With ωB97M-V/C-PCM//B3LYP-D4, we obtain for acid hydrolysis of the Zr–N bond by aqueous H3O⁺ in the Zr(OH)3-NHZr(OH)3 cluster model of an oxidized zirconium nitride surface (3 further explicit waters, etchant at 1 mol/L, hydrolysis) (remark: this method missed its lab check; includes the metal's uptake of water; the metal may hold too few waters; forms with a further bridge, which can be much lower, were left out) a Gibbs energy of the reactant complex relative to the separated reactants (25 °C) of -209.1 kJ/mol and a Gibbs energy of the product complex relative to the separated reactants (25 °C) of -224.0 kJ/mol.
Calculations on the Si–N scission of a water-solvated silicon nitride cluster (Si(NHSiH3)2F-NHSiH3) by H3PO4 in combination with the H3O⁺ cation (3 further explicit waters, etchant at 1 mol/L, its parts already together, associative path) with ωB97M-V/C-PCM//B3LYP-D4 (remark: this method missed its lab check) yield a Gibbs energy of the reactant complex relative to the separated reactants (25 °C) of 9.5 kJ/mol, a Gibbs energy of the first transition state relative to the separated reactants (Si-O forms, 25 °C) of 26.1 kJ/mol, a Gibbs energy of the intermediate relative to the separated reactants (adduct, 25 °C) of -3.6 kJ/mol, a Gibbs energy of the second transition state relative to the separated reactants (Si-N breaks, 25 °C) of 10.9 kJ/mol and a Gibbs energy of the product complex relative to the separated reactants (25 °C) of -33.5 kJ/mol.
With PBE0-D3(BJ)/SMD//B3LYP-D4, we obtain for aqueous Si-Cl scission on post-halogen-etch Si (Si(SiH3)3-Cl cluster) with F⁻ as the attacking species (no further explicit waters, etchant at 1 mol/L, direct path with no adduct) (remark: this method missed its lab check; with so few waters the separated reactants lie too high, so the etchant seems too reactive) a Gibbs energy of the reactant complex relative to the separated reactants (25 °C) of 17.0 kJ/mol and a Gibbs energy of the product complex relative to the separated reactants (25 °C) of -96.5 kJ/mol.
Calculations on the aqueous cleavage of the Si-O bond of Si(OH)2-O in the ring Si(OH)2O(Si(OH)2O)3 (a cluster model of SiO2) by H3PO4 (3 further explicit waters, etchant at 1 mol/L, associative path) with PBE0-D3(BJ)/SMD//B3LYP-D4 (remark: this method missed its lab check) yield a Gibbs energy of the reactant complex relative to the separated reactants (25 °C) of -20.4 kJ/mol, a Gibbs energy of the first transition state relative to the separated reactants (Si-O forms, 25 °C) of 41.8 kJ/mol, a Gibbs energy of the intermediate relative to the separated reactants (adduct, 25 °C) of 37.5 kJ/mol, a Gibbs energy of the second transition state relative to the separated reactants (Si-O breaks and H transfer, 25 °C) of 54.8 kJ/mol and a Gibbs energy of the product complex relative to the separated reactants (25 °C) of 2.5 kJ/mol.
Calculations on the aqueous cleavage of the Si-O bond of SiF-O at a corner of the cage Si4O6, whose other corners bear H (a cluster model of SiO2) by HF (3 further explicit waters, etchant at 1 mol/L, associative path) with ωB97M-V/SMD//B3LYP-D4 (remark: this method missed its lab check) yield a Gibbs energy of the reactant complex relative to the separated reactants (25 °C) of 26.3 kJ/mol, a Gibbs energy of the first transition state relative to the separated reactants (Si-F forms and H transfer, 25 °C) of 37.7 kJ/mol, a Gibbs energy of the intermediate relative to the separated reactants (adduct, 25 °C) of 5.5 kJ/mol, a Gibbs energy of the second transition state relative to the separated reactants (Si-O breaks and H transfer, 25 °C) of 7.7 kJ/mol and a Gibbs energy of the product complex relative to the separated reactants (25 °C) of -54.6 kJ/mol.
Calculations on the aqueous cleavage of the Si-Ge bond of SiH2(GeH3)-GeH3 (a cluster model of SiGe) by NH2O⁻ (3 further explicit waters, etchant at 1 mol/L, associative path) with r²SCAN-D4/SMD//B3LYP-D4 (remark: this method missed its lab check) yield a Gibbs energy of the reactant complex relative to the separated reactants (25 °C) of 24.6 kJ/mol, a Gibbs energy of the first intermediate relative to the separated reactants (adduct, 25 °C) of 7.4 kJ/mol, a Gibbs energy of the second transition state relative to the separated reactants (Si-Ge breaks, 25 °C) of 57.2 kJ/mol, a Gibbs energy of the second intermediate relative to the separated reactants (with the bond broken and a new group on the center, 25 °C) of 24.0 kJ/mol, a Gibbs energy of the third transition state relative to the separated reactants (Si-O forms and H transfer, 25 °C) of 34.8 kJ/mol and a Gibbs energy of the product complex relative to the separated reactants (25 °C) of -43.4 kJ/mol.
With ωB97M-V/C-PCM//B3LYP-D4, we obtain for Si nitride Si-N bond cleavage by OH⁻ (SiF3-N(SiH3)2 cluster, aqueous phase) (3 further explicit waters, etchant at 1 mol/L, associative path) (remark: this method missed its lab check) a Gibbs energy of the reactant complex relative to the separated reactants (25 °C) of 42.4 kJ/mol, a Gibbs energy of the first intermediate relative to the separated reactants (adduct, 25 °C) of -83.5 kJ/mol, a Gibbs energy of the second transition state relative to the separated reactants (Si-O forms, 25 °C) of -47.3 kJ/mol, a Gibbs energy of the second intermediate relative to the separated reactants (adduct, 25 °C) of -51.7 kJ/mol, a Gibbs energy of the third transition state relative to the separated reactants (Si-N breaks and 2 H transfers, 25 °C) of 1.4 kJ/mol and a Gibbs energy of the product complex relative to the separated reactants (25 °C) of -101.3 kJ/mol.
Calculations on the aqueous oxidation of the Si-Si bond of Si(OH)3-SiH2BH3⁻ (a cluster model of boron-doped silicon) by H2O2 (3 further explicit waters, etchant at 1 mol/L, multistep oxidation) with LC-ωPBE-D3(BJ)/SMD//B3LYP-D4 (remark: this method missed its lab check) yield a Gibbs energy of the reactant complex relative to the separated reactants (25 °C) of 25.0 kJ/mol, a Gibbs energy of the first transition state relative to the separated reactants (Si-O forms and 2 H transfers, 25 °C) of 98.7 kJ/mol, a Gibbs energy of the intermediate relative to the separated reactants (adduct, 25 °C) of 99.8 kJ/mol, a Gibbs energy of the second transition state relative to the separated reactants (Si-O forms, Si-Si breaks, O-O breaks and 2 H transfers, 25 °C) of 142.8 kJ/mol and a Gibbs energy of the product complex relative to the separated reactants (25 °C) of -522.3 kJ/mol.
Calculations on the aqueous Si-Si cleavage reaction between HF and the Si(SiH3)(OH)2-SiH3 cluster model of silicon (3 further explicit waters, etchant at 1 mol/L, associative path) with ωB97M-V/SMD//B3LYP-D4 (remark: this method missed its lab check) yield a Gibbs energy of the reactant complex relative to the separated reactants (25 °C) of 19.7 kJ/mol, a Gibbs energy of the first transition state relative to the separated reactants (Si-F forms and 2 H transfers, 25 °C) of 55.6 kJ/mol, a Gibbs energy of the intermediate relative to the separated reactants (adduct, 25 °C) of 37.4 kJ/mol, a Gibbs energy of the second transition state relative to the separated reactants (Si-Si breaks and 2 H transfers, 25 °C) of 70.8 kJ/mol and a Gibbs energy of the product complex relative to the separated reactants (25 °C) of -116.5 kJ/mol.
With ωB97M-V/C-PCM//B3LYP-D4, we obtain for the aqueous etch step in which H3PO4 breaks the Si-O bond in borosilicate glass modeled as the cluster Si(OH)3-OB(OH)3⁻ (3 further explicit waters, etchant at 1 mol/L, associative path) (remark: this method missed its lab check) a Gibbs energy of the reactant complex relative to the separated reactants (25 °C) of -21.3 kJ/mol, a Gibbs energy of the first transition state relative to the separated reactants (Si-O forms, 25 °C) of 21.8 kJ/mol, a Gibbs energy of the first intermediate relative to the separated reactants (adduct, 25 °C) of 20.4 kJ/mol, a Gibbs energy of the second transition state relative to the separated reactants (H transfer, 25 °C) of 43.1 kJ/mol, a Gibbs energy of the second intermediate relative to the separated reactants (adduct, 25 °C) of -5.5 kJ/mol and a Gibbs energy of the third transition state relative to the separated reactants (Si-O breaks and H transfer, 25 °C) of 12.3 kJ/mol.
With PBE0-D3(BJ)/SMD//B3LYP-D4, we obtain for the breaking of the In-As bond in a cluster model of InAs, InCl2(H2O)-AsH2, on reaction with HCl in the aqueous phase (3 further explicit waters, etchant at 1 mol/L, its parts already together, a path on which the metal first binds the new group) (remark: this method missed its lab check; includes the metal's uptake of water; the metal may hold too few waters) a Gibbs energy of the reactant complex relative to the separated reactants (25 °C) of 7.1 kJ/mol, a Gibbs energy of the first transition state relative to the separated reactants (In-Cl forms, 25 °C) of 25.2 kJ/mol, a Gibbs energy of the first intermediate relative to the separated reactants (with the bond whole and a new group other than water on the metal, 25 °C) of -21.0 kJ/mol, a Gibbs energy of the second transition state relative to the separated reactants (H transfer, 25 °C) of 25.5 kJ/mol, a Gibbs energy of the second intermediate relative to the separated reactants (with the bond whole and a new group other than water on the metal, 25 °C) of 2.3 kJ/mol and a Gibbs energy of the product complex relative to the separated reactants (25 °C) of 15.5 kJ/mol.
With ωB97M-V/SMD//B3LYP-D4, we obtain for the breaking of the In-As bond in a cluster model of InAs, InCl2(H2O)-AsH2, on reaction with H3PO4 in the aqueous phase (3 further explicit waters, etchant at 1 mol/L, a path on which the metal first binds the new group) (remark: this method missed its lab check; includes the metal's uptake of water; the metal may hold too few waters) a Gibbs energy of the reactant complex relative to the separated reactants (25 °C) of 16.2 kJ/mol, a Gibbs energy of the first transition state relative to the separated reactants (In-O forms, 25 °C) of 26.2 kJ/mol, a Gibbs energy of the first intermediate relative to the separated reactants (with the bond whole and a new group other than water on the metal, 25 °C) of 2.1 kJ/mol, a Gibbs energy of the second transition state relative to the separated reactants (H transfer, 25 °C) of 62.1 kJ/mol, a Gibbs energy of the second intermediate relative to the separated reactants (with the bond whole and a new group other than water on the metal, 25 °C) of 2.2 kJ/mol and a Gibbs energy of the third transition state relative to the separated reactants (In-As breaks, 25 °C) of 23.9 kJ/mol.
Calculations on the aqueous cleavage of the In-O bond of In(OH)2(H2O)-OIn(OH)2(H2O) (a cluster model of In2O3) by OH⁻ (3 further explicit waters, etchant at 1 mol/L, hydrolysis) with ωB97M-V/SMD//B3LYP-D4 (remark: this method missed its lab check; includes the metal's uptake of water; the metal may hold too few waters; forms with a further bridge, which can be much lower, were left out) yield a Gibbs energy of the reactant complex relative to the separated reactants (25 °C) of -62.7 kJ/mol, a Gibbs energy of the transition state relative to the separated reactants (In-O breaks, 25 °C) of -36.1 kJ/mol and a Gibbs energy of the product complex relative to the separated reactants (25 °C) of -39.2 kJ/mol.
With PBE0-D3(BJ)/SMD//B3LYP-D4, we obtain for the aqueous cleavage of the Si-N bond of Si(NH2)3-N(SiH3)2 (a cluster model of silicon nitride) by HF with HCl (3 further explicit waters, etchant at 1 mol/L, its parts already together, associative path) (remark: this method missed its lab check) a Gibbs energy of the reactant complex relative to the separated reactants (25 °C) of -37.6 kJ/mol, a Gibbs energy of the first transition state relative to the separated reactants (Si-O forms, 25 °C) of -13.6 kJ/mol, a Gibbs energy of the first intermediate relative to the separated reactants (adduct, 25 °C) of -31.7 kJ/mol, a Gibbs energy of the second transition state relative to the separated reactants (2 H transfers, 25 °C) of -33.7 kJ/mol, a Gibbs energy of the second intermediate relative to the separated reactants (adduct, 25 °C) of -89.9 kJ/mol and a Gibbs energy of the third intermediate relative to the separated reactants (adduct, 25 °C) of -74.8 kJ/mol.
Calculations on the breaking of the Y-O bond in a cluster model of Y2O3, YF2(H2O)-OY(OH)2(H2O), on reaction with HF in the aqueous phase (3 further explicit waters, etchant at 1 mol/L, a path on which the metal first binds the new group) with PBE0-D3(BJ)/SMD//B3LYP-D4 (remark: this method missed its lab check; includes the metal's uptake of water; the metal may hold too few waters; forms with a further bridge, which can be much lower, were left out) yield a Gibbs energy of the reactant complex relative to the separated reactants (25 °C) of -91.3 kJ/mol, a Gibbs energy of the first transition state relative to the separated reactants (Y-F forms, 25 °C) of -67.0 kJ/mol, a Gibbs energy of the first intermediate relative to the separated reactants (with the bond whole and a new group other than water on the metal, 25 °C) of -103.0 kJ/mol, a Gibbs energy of the second intermediate relative to the separated reactants (with the bond whole and a new group other than water on the metal, 25 °C) of -65.9 kJ/mol, a Gibbs energy of the third transition state relative to the separated reactants (Y-O breaks, 25 °C) of -65.6 kJ/mol and a Gibbs energy of the product complex relative to the separated reactants (25 °C) of -81.9 kJ/mol.
Calculations on H3PO4-promoted Si–N hydrolysis of the silicon nitride model cluster Si(NHSiH3)2(OH)-NHSiH3 in water (3 further explicit waters, etchant at 1 mol/L, associative path) with LC-ωPBE-D3(BJ)/SMD//B3LYP-D4 (remark: this method missed its lab check) yield a Gibbs energy of the reactant complex relative to the separated reactants (25 °C) of 30.9 kJ/mol, a Gibbs energy of the first transition state relative to the separated reactants (Si-O forms, 25 °C) of 45.7 kJ/mol, a Gibbs energy of the first intermediate relative to the separated reactants (adduct, 25 °C) of 14.4 kJ/mol, a Gibbs energy of the second transition state relative to the separated reactants (H transfer, 25 °C) of 20.5 kJ/mol, a Gibbs energy of the second intermediate relative to the separated reactants (adduct, 25 °C) of 2.5 kJ/mol and a Gibbs energy of the third transition state relative to the separated reactants (Si-O forms, 25 °C) of 48.6 kJ/mol.